Q: What does B2GP-PLYP-D3(BJ)//ωB97X-D3(BJ) give for the reaction SnCl3Br(g) + e⁻ → SnCl2Br⁻(g) + Cl(g) (remark: not checked against measurements)?
A: The thermochemical threshold at 0 K is -0.64 eV.

Task: estimate the rev-vdW-DF2 result for the band of the Si-H stretch of SiH bonded to two Cl and Si (one mode per cell) at the reacting site after the step SiH2Cl2(g) → SiHCl2* + H* (at the two atoms of one dimer (bare Si and bare Si)) on bare Si(001)-2×1 (in-plane cell area of 2.4 nm²) (remark: not checked against measurements; the product may have lower forms).
Answer: infrared intensity per cell for polarization perpendicular to the surface 0.1 km/mol